DFT results

Calculations on CuCd<sub>3</sub>AlTe<sub>5</sub> (C222<sub>1</sub>) with r2SCAN+rVV10 yield a modulus of elasticity in shear of 17 GPa and an E of 46 GPa.
Calculations on Pd2Si (P-62m) with r2SCAN yield a modulus of elasticity in shear of 54 GPa and an E of 147 GPa.
With r2SCAN, we obtain for GdRu<sub>2</sub>B<sub>2</sub> (Fddd) a modulus of elasticity in shear of 59 GPa and an E of 161 GPa.
With r2SCAN, we obtain for K<sub>2</sub>Zn<sub>3</sub>Se<sub>4</sub> (Ibam) a modulus of elasticity in shear of 12 GPa and an E of 31 GPa.
With r2SCAN, we obtain for MnCo2Ni8 (C2/m) a modulus of elasticity in shear of 101 GPa and an E of 260 GPa.
Calculations on MgPd<sub>8</sub>Sb<sub>2</sub> (P4/mmm) with r2SCAN yield a modulus of elasticity in shear of 42 GPa and an E of 112 GPa.
With r2SCAN+rVV10, we obtain for Ga<sub>2</sub>TeSe (P-6m2) a modulus of elasticity in shear of 19 GPa and an E of 46 GPa.
With r2SCAN, we obtain for Ti2Sn3O10 (Cmm2) a modulus of elasticity in shear of 105 GPa and an E of 271 GPa.